{"formula": "Cs2WI6", "sg": "Fm-3m", "xc": "MACE-MPA-0 (machine-learned potential)", "bulk modulus [GPa]": 6}
{"formula": "MnZn3", "sg": "Pm-3m", "xc": "DFT (PBEsol)", "remark": "not the ground state", "bulk modulus [GPa]": 103}
{"formula": "In₂PSb", "sg": "P3m1, trigonal", "xc": "DFT-LDA", "bulk modulus [GPa]": 55}
{"formula": "Hf₃Co₃GeSi₂", "sg": "P-6, hexagonal", "xc": "SevenNet-l3i5 (machine-learned potential)", "bulk modulus [GPa]": 177}